Calculations on Ag3SbO3 (I-43m) with SevenNet-l3i5 (machine-learned potential) yield a K0 of 57 GPa. With MACE-MPA-0 (machine-learned potential), we obtain for In4B2As3Sb3 (C2, monoclinic) a K0 of 53 GPa. With MACE-MPA-0 (machine-learned potential), we obtain for GaY2N3 (P3m1, trigonal) a K0 of 96 GPa. With SevenNet-0 (machine-learned potential), we obtain for ordered Mg0.4Zn0.6O (Cm, monoclinic) a K0 of 122 GPa. With EAM (force field), we obtain for Fe3CoPt4Ni4 (Pmm2, orthorhombic) a K0 of 189 GPa. With SevenNet-0 (machine-learned potential), we obtain for LaNiHgSi (Cmmm, orthorhombic) a K0 of 81 GPa. With LDA, we obtain for ordered InTe0.5Se0.5 (R3m, rhombohedral) a K0 of 31 GPa. Calculations on TiTaNi4 (F-43m, cubic) with MACE-MPA-0 (machine-learned potential) yield a K0 of 205 GPa.